{"compound": "SrCeO₃", "space_group": "P3m1, No. 156", "system": "+1.6% biaxial strain in the (0001) plane", "method": "B3LYP", "calculated band gap [eV]": 3.59}
{"compound": "InAl₂GaAs₃Sb", "space_group": "P1, No. 1", "system": "P1 order with 54% unlike pairs", "method": "LDA", "remark": "doubtful: it includes the strain energy of another functional's geometry", "formation energy [eV/atom]": -0.31}
{"compound": "Ge₂Mo₃C₃Sn₂", "space_group": "P3m1, No. 156", "method": "rev-vdW-DF2", "formation energy [eV/atom]": 0.48}
{"compound": "CaAgAs", "space_group": "P6̄2m, No. 189", "system": "-1.6% biaxial strain in the (0001) plane", "method": "PBE", "remark": "without LO-TO splitting", "highest zone-center phonon [cm-1]": 234}